Calculated properties

a-InGaZnO4 at a low density of 4.75 g/cm³, O atom (of those within 4 Å) whose 1s level changes most at an O vacancy (charge 0)
functional: LAK with a full core hole on r2SCAN geometries
remark: such values missed their lab check; a learned potential made the glass; some sites aren't minima in HSE06; some sites include a lasting rearrangement of the glass
O K-edge onset for O bonded to 1 In + 1 Ga + 1 Zn (σ = 0.25 Mb, 1 eV broadening, calibrated to expt. ZnO peak, avg. of 6 sites): 531.04 eV
O K-edge NEXAFS centroid position (528 to 548 eV, broadened by 1 eV, energy axis calibrated on the experimental ZnO peak, mean of 32 absorbing sites): 538.35 eV
centroid energy Ec of the O K-edge X-ray absorption spectrum (integration window 528–548 eV, 1 eV broadening, measured ZnO peak as energy calibrant, smallest value for 32 sites): 538.01 eV
spectral centre of mass of the O K-edge absorption (528 to 548 eV, 1 eV smearing, calibrated using the measured peak of ZnO, maximum among 32 sites): 538.95 eV
1σ of the O K-edge XANES centroid (N = 32 sites): 0.20 eV
site-averaged O K-edge NEXAFS centroid for the 5 atoms with a first coordination shell of 2 In and 1 Ga (528–548 eV window, 1 eV broadening, calibrated to the experimental peak position of ZnO): 538.48 eV

amorphous Ga-Zn oxide (Ga:Zn = 5:1), O atom (neighbours Ga at 1.89 Å (which has 3 O), Ga at 1.98 Å (5 O), Ga at 2.06 Å (5 O); 3.02 Å from the defect) at an O vacancy (charge 0; the missing O was bonded to 3 Ga and 1 Zn; nearest metals Ga at 1.4 Å, Ga at 1.8 Å, Zn at 2.6 Å, Ga at 2.8 Å and Ga at 3.5 Å), 1 eV broadening, energy scale calibrated to ZnO's measured peak
functional: r2SCAN with half a core hole
remark: such values missed their lab check; a learned potential made the glass; includes a lasting rearrangement of the glass
onset energy of the oxygen K-edge NEXAFS spectrum at the 0.25 Mb level: 531.86 eV
E_centroid (O K-edge XAS, 528–548 eV): 539.04 eV
position of the 1st of 3 absorption peaks at the O K edge: 535.7 eV
O K-edge absorption peak energy (2nd of 3 peaks): 539.5 eV
photon energy at the 3rd of 3 O K-edge absorption maxima: 546.5 eV

amorphous In-Zn oxide (In:Zn = 5:1), O atom (neighbours In at 2.14 Å (which has 5 O), In at 2.18 Å (6 O), In at 2.18 Å (6 O), In at 2.37 Å (6 O); 3.35 Å from the defect) at an O vacancy (charge +2; the missing O was bonded to 2 In and 1 Zn; nearest metals Zn at 2.1 Å, In at 2.5 Å, In at 2.5 Å, Zn at 2.6 Å and In at 3.4 Å), 1 eV broadening, energy scale calibrated to ZnO's measured peak
functional: r2SCAN with half a core hole
remark: such values missed their lab check; a learned potential made the glass
onset energy of the oxygen K-edge NEXAFS spectrum at the 0.25 Mb level: 531.22 eV
E_centroid (O K-edge XAS, 528–548 eV): 538.33 eV
position of the 1st of 3 absorption peaks at the O K edge: 533.3 eV
O K-edge absorption peak energy (2nd of 3 peaks): 537.9 eV
photon energy at the 3rd of 3 O K-edge absorption maxima: 545.9 eV

amorphous In-Ga-O with In:Ga = 1:5, O atom (neighbours Ga at 1.85 Å (which has 5 O), Ga at 1.87 Å (4 O), In at 2.16 Å (5 O)), non-defective cell, melt-quench realization 6, spectrum broadened by 1 eV, photon energies calibrated using the experimental ZnO peak
functional: LAK with a full core hole on r2SCAN geometries
remark: such values missed their lab check; a learned potential made the glass
onset energy of the oxygen K-edge NEXAFS spectrum at the 0.25 Mb level: 532.90 eV
E_centroid (O K-edge XAS, 528–548 eV): 538.65 eV
position of the 1st of 4 absorption peaks at the O K edge: 534.5 eV
O K-edge absorption peak energy (2nd of 4 peaks): 537.0 eV
photon energy at the 3rd of 4 O K-edge absorption maxima: 541.0 eV
O K-edge XANES peak energy (peak 4 of 4): 545.3 eV

amorphous In-Ga oxide (In:Ga = 2:1), O atom (neighbours Ga at 1.92 Å (which has 5 O), Ga at 1.94 Å (4 O), In at 2.06 Å (5 O)), defect-free, quenched sample 5, 1 eV broadening, energy scale calibrated to ZnO's measured peak
functional: r2SCAN with a full core hole
remark: such values missed their lab check; a learned potential made the glass
onset energy of the oxygen K-edge NEXAFS spectrum at the 0.25 Mb level: 531.92 eV
E_centroid (O K-edge XAS, 528–548 eV): 538.45 eV
position of the 1st of 2 absorption peaks at the O K edge: 534.2 eV
O K-edge absorption peak energy (2nd of 2 peaks): 537.2 eV

amorphous In-Ga-Zn-O (In:Ga:Zn = 1:4:1), O atom (neighbours Ga at 1.80 Å (which has 4 O), Ga at 2.03 Å (3 O), In at 2.11 Å (5 O); 3.17 Å from the defect) at an O vacancy (charge 0; the missing O was bonded to 1 In and 3 Ga; nearest metals Ga at 1.5 Å, Ga at 2.0 Å, Ga at 2.4 Å, In at 2.5 Å and Ga at 3.2 Å), convolved with a 1 eV broadening function, energies calibrated on the observed peak of ZnO
functional: LAK with a full core hole on r2SCAN geometries
remark: such values missed their lab check; a learned potential made the glass
onset energy of the oxygen K-edge NEXAFS spectrum at the 0.25 Mb level: 531.50 eV
E_centroid (O K-edge XAS, 528–548 eV): 538.42 eV
position of the 1st of 3 absorption peaks at the O K edge: 533.5 eV
O K-edge absorption peak energy (2nd of 3 peaks): 535.8 eV
photon energy at the 3rd of 3 O K-edge absorption maxima: 544.8 eV

amorphous In-Ga-Zn oxide (In:Ga:Zn = 3:2:1), O atom (neighbours Ga at 1.89 Å (which has 4 O), Zn at 1.93 Å (4 O), In at 2.09 Å (6 O)), defect-free, quenched sample 5, 1 eV broadening, energy scale calibrated to ZnO's measured peak
functional: LAK with a full core hole on r2SCAN geometries
remark: such values missed their lab check; a learned potential made the glass
onset energy of the oxygen K-edge NEXAFS spectrum at the 0.25 Mb level: 531.79 eV
E_centroid (O K-edge XAS, 528–548 eV): 538.66 eV
position of the 1st of 3 absorption peaks at the O K edge: 535.0 eV
O K-edge absorption peak energy (2nd of 3 peaks): 537.7 eV
photon energy at the 3rd of 3 O K-edge absorption maxima: 541.3 eV

amorphous In-Ga-Zn-O (In:Ga:Zn = 4:1:1), O atom (neighbours Ga at 1.85 Å (which has 4 O), In at 2.10 Å (4 O), In at 2.49 Å (6 O)), non-defective cell, melt-quench realization 7, spectrum broadened by 1 eV, photon energies calibrated using the experimental ZnO peak
functional: r2SCAN with a full core hole
remark: such values missed their lab check; a learned potential made the glass
onset energy of the oxygen K-edge NEXAFS spectrum at the 0.25 Mb level: 531.52 eV
E_centroid (O K-edge XAS, 528–548 eV): 538.13 eV
position of the 1st of 4 absorption peaks at the O K edge: 533.2 eV
O K-edge absorption peak energy (2nd of 4 peaks): 536.4 eV
photon energy at the 3rd of 4 O K-edge absorption maxima: 540.6 eV
O K-edge XANES peak energy (peak 4 of 4): 543.8 eV

amorphous In-Zn-O with In:Zn = 1:2, O atom (neighbours Zn at 1.92 Å (which has 4 O), Zn at 1.95 Å (4 O), In at 2.09 Å (6 O); 3.96 Å from the defect) at an O vacancy (charge 0; the missing O was bonded to 2 In and 2 Zn; nearest metals In at 1.5 Å, Zn at 1.9 Å, In at 2.6 Å, Zn at 3.0 Å and Zn at 3.0 Å), convolved with a 1 eV broadening function, energies calibrated on the observed peak of ZnO
functional: r2SCAN with half a core hole
remark: such values missed their lab check; a learned potential made the glass
onset energy of the oxygen K-edge NEXAFS spectrum at the 0.25 Mb level: 530.99 eV
E_centroid (O K-edge XAS, 528–548 eV): 538.69 eV
position of the 1st of 5 absorption peaks at the O K edge: 532.8 eV
O K-edge absorption peak energy (2nd of 5 peaks): 534.5 eV
photon energy at the 3rd of 5 O K-edge absorption maxima: 537.2 eV
O K-edge XANES peak energy (peak 4 of 5): 539.7 eV

amorphous In-Zn-O with In:Zn = 2:1, O atom (neighbours In at 2.06 Å (which has 5 O), In at 2.17 Å (6 O), In at 2.25 Å (6 O), In at 2.30 Å (5 O)), non-defective cell, melt-quench realization 7, spectrum broadened by 1 eV, photon energies calibrated using the experimental ZnO peak
functional: r2SCAN with a full core hole
remark: such values missed their lab check; a learned potential made the glass
onset energy of the oxygen K-edge NEXAFS spectrum at the 0.25 Mb level: 531.61 eV
E_centroid (O K-edge XAS, 528–548 eV): 538.48 eV
position of the 1st of 3 absorption peaks at the O K edge: 533.4 eV
O K-edge absorption peak energy (2nd of 3 peaks): 538.6 eV
photon energy at the 3rd of 3 O K-edge absorption maxima: 545.1 eV

amorphous Ga-Zn oxide (Ga:Zn = 1:2), O atom (neighbours Ga at 1.81 Å (which has 4 O), Ga at 1.83 Å (4 O), Zn at 1.99 Å (4 O)), defect-free, quenched sample 1, 1 eV broadening, energy scale calibrated to ZnO's measured peak
functional: r2SCAN with half a core hole
remark: such values missed their lab check; a learned potential made the glass
onset energy of the oxygen K-edge NEXAFS spectrum at the 0.25 Mb level: 532.90 eV
E_centroid (O K-edge XAS, 528–548 eV): 539.01 eV
position of the 1st of 3 absorption peaks at the O K edge: 536.9 eV
O K-edge absorption peak energy (2nd of 3 peaks): 538.4 eV
photon energy at the 3rd of 3 O K-edge absorption maxima: 546.5 eV

amorphous Ga-Zn oxide (Ga:Zn = 1:5), O atom (neighbours Ga at 1.80 Å (which has 4 O), Ga at 1.82 Å (4 O), Zn at 1.96 Å (4 O)), defect-free, quenched sample 1, 1 eV broadening, energy scale calibrated to ZnO's measured peak
functional: r2SCAN with half a core hole
remark: such values missed their lab check; a learned potential made the glass
onset energy of the oxygen K-edge NEXAFS spectrum at the 0.25 Mb level: 532.94 eV
E_centroid (O K-edge XAS, 528–548 eV): 539.26 eV
position of the 1st of 2 absorption peaks at the O K edge: 535.8 eV
O K-edge absorption peak energy (2nd of 2 peaks): 537.7 eV

amorphous In-Zn-O with In:Zn = 1:5, O atom (neighbours Zn at 1.96 Å (which has 4 O), Zn at 1.97 Å (4 O), Zn at 2.08 Å (4 O), Zn at 2.18 Å (3 O); 2.72 Å from the defect) at an O vacancy (charge 0; the missing O was bonded to 4 Zn; nearest metals Zn at 1.4 Å, Zn at 1.7 Å, Zn at 2.1 Å, Zn at 2.5 Å and Zn at 3.6 Å), convolved with a 1 eV broadening function, energies calibrated on the observed peak of ZnO
functional: r2SCAN with half a core hole
remark: such values missed their lab check; a learned potential made the glass
onset energy of the oxygen K-edge NEXAFS spectrum at the 0.25 Mb level: 531.46 eV
E_centroid (O K-edge XAS, 528–548 eV): 538.36 eV
position of the 1st of 2 absorption peaks at the O K edge: 534.4 eV
O K-edge absorption peak energy (2nd of 2 peaks): 542.3 eV

amorphous In-Ga-Zn-O (In:Ga:Zn = 2:3:1), O atom (neighbours Ga at 1.86 Å (which has 4 O), Ga at 1.87 Å (4 O), In at 2.20 Å (6 O)), non-defective cell, melt-quench realization 6, spectrum broadened by 1 eV, photon energies calibrated using the experimental ZnO peak
functional: r2SCAN with a full core hole
remark: such values missed their lab check; a learned potential made the glass
onset energy of the oxygen K-edge NEXAFS spectrum at the 0.25 Mb level: 532.60 eV
E_centroid (O K-edge XAS, 528–548 eV): 538.21 eV
photon energy hν of the single maximum in the O K-edge photoabsorption cross-section: 535.4 eV

amorphous In-Ga oxide (In:Ga = 1:2), O atom (neighbours Ga at 1.90 Å (which has 4 O), In at 2.08 Å (7 O), In at 2.25 Å (6 O), In at 2.28 Å (6 O)), defect-free, quenched sample 7, 1 eV broadening, energy scale calibrated to ZnO's measured peak
functional: r2SCAN with a full core hole
remark: such values missed their lab check; a learned potential made the glass
onset energy of the oxygen K-edge NEXAFS spectrum at the 0.25 Mb level: 532.65 eV
E_centroid (O K-edge XAS, 528–548 eV): 538.30 eV
position of the 1st of 2 absorption peaks at the O K edge: 534.2 eV
O K-edge absorption peak energy (2nd of 2 peaks): 537.3 eV

amorphous In-Ga-Zn oxide (In:Ga:Zn = 1:2:1), O atom (of a hydroxyl; neighbours Ga at 1.89 Å (which has 5 O), Ga at 2.05 Å (5 O); H at 1.001 Å; 1.0 Å from the defect) at interstitial H (charge +1; as a hydroxyl; nearest metals Ga at 2.4 Å, Ga at 2.4 Å, Zn at 2.6 Å, Zn at 2.7 Å and In at 2.8 Å), 1 eV broadening, energy scale calibrated to ZnO's measured peak
functional: LAK with a full core hole on r2SCAN geometries
remark: such values missed their lab check; a learned potential made the glass
onset energy of the oxygen K-edge NEXAFS spectrum at the 0.25 Mb level: 533.83 eV
E_centroid (O K-edge XAS, 528–548 eV): 539.49 eV
position of the 1st of 2 absorption peaks at the O K edge: 535.6 eV
O K-edge absorption peak energy (2nd of 2 peaks): 539.4 eV